DFT results

Compound  Space group  Case  Theory  VBM depth below vacuum [eV]
hexagonal AsAuSr(11-20) surface  P-6m2, no. 187  4.4 Å film  PBEsol  3.15